First-principles data

When amorphous Zr56Ti23Al21 oxide is calculated with r²SCAN (remark: a learned potential made the glass), the static dielectric constant is 21.5.
When amorphous Sn45In42Zn13 oxide is calculated with r²SCAN (remark: a learned potential made the glass), the static dielectric constant is 16.5.